Computed values

| crystal | space group | case | functional | result |
|---|---|---|---|---|
| rhombohedral Ba4PtO6 | R-3c, No. 167 | indium at the platinum position, substituted fraction x = 1/4 | PET-OMat-S (machine-learned potential) | substitution energy -1.5 eV |
| tetragonal vanadium(II) oxide | P4/nmm, No. 129 | (001) slab, 13.4 Å thick layer | GGA-PBEsol | mean NN distance 1.972 Å; film thickness measured between the outermost atomic centers 12.58 Å; minimum interatomic distance 1.895 Å |